DFT results

iridium (111) surface, bare before adsorption, with 11.8 × 10¹⁴ O atoms/cm² adsorbed, reaction 1/2 O2(g) → O(surface), 0.76 nm² cell by RPBE//r²SCAN+rVV10 (remark: r2SCAN+rVV10 missed its lab check; a rebuilt layer, which a real surface needn't reach) => mean energy of reaction for building up this coverage from zero -0.95 eV, mean reaction energy between 7.9 nm⁻² and this coverage -0.44 eV
GaN (10-10) surface, bare before adsorption, with 4.1 × 10¹⁴ Cl atoms/cm² adsorbed, reaction 1/2 Cl2(g) → Cl(surface), 0.99 nm² cell by RPBE//r²SCAN+rVV10 (remark: not checked against measurements) => mean energy of reaction for building up this coverage from zero -1.10 eV, mean reaction energy between 2.0 nm⁻² and this coverage -1.04 eV
tantalum (110) surface, bare before adsorption, with 4.3 × 10¹⁴ O atoms/cm² adsorbed, reaction 1/2 O2(g) → O(surface), 0.92 nm² cell by rev-vdW-DF2//r²SCAN+rVV10 (remark: r2SCAN+rVV10 missed its lab check) => mean energy of reaction for building up this coverage from zero -5.09 eV, mean reaction energy between 3.3 nm⁻² and this coverage -5.02 eV
rhodium (111) surface, bare before adsorption, with 16.1 × 10¹⁴ Br atoms/cm² adsorbed, reaction HBr(g) → Br(surface) + 1/2 H2(g), 0.75 nm² cell by RPBE//r²SCAN+rVV10 (remark: r2SCAN+rVV10 missed its lab check; a rebuilt layer, which a real surface needn't reach; r2SCAN+rVV10's magnetism here may be an artefact) => mean energy of reaction for building up this coverage from zero -0.10 eV
aluminum (100) surface, bare before adsorption, with 6.3 × 10¹⁴ I atoms/cm² adsorbed, reaction I(g) → I(surface), 1.27 nm² cell by r²SCAN+rVV10 (remark: this method missed its lab check; a rebuilt layer, which a real surface needn't reach) => mean energy of reaction for building up this coverage from zero -2.64 eV
initially bare Au(100), after adsorbing 23.8 F per nm², reaction HF(g) → F(surface) + 1/2 H2(g), 1.34 nm² cell by rev-vdW-DF2//r²SCAN+rVV10 (remark: r2SCAN+rVV10 missed its lab check; a rebuilt layer, which a real surface needn't reach) => mean energy of reaction for building up this coverage from zero 1.14 eV
(000-1) face of 4H-SiC with one H on each top C atom, after adsorbing 12.2 O atoms per nm², reaction H2O(g) → O(surface) + H2(g), 0.98 nm² cell by RPBE//r²SCAN+rVV10 (remark: r2SCAN+rVV10 missed its lab check on metals; a rebuilt layer, which a real surface needn't reach; on the hexagonally stacked one of this polytype's two terraces) => mean energy of reaction for building up this coverage from zero -0.26 eV
W(110) with 14.2 × 10¹⁴ Cl atoms/cm² adsorbed onto its 0.5 ML (2×1) phase of threefold-hollow O, reaction 1/2 Cl2(g) → Cl(surface), 1.13 nm² cell by RPBE//r²SCAN+rVV10 (remark: r2SCAN+rVV10 missed its lab check; a rebuilt layer, which a real surface needn't reach) => mean energy of reaction for building up this coverage from zero -1.01 eV, mean reaction energy between 10.6 nm⁻² and this coverage -0.77 eV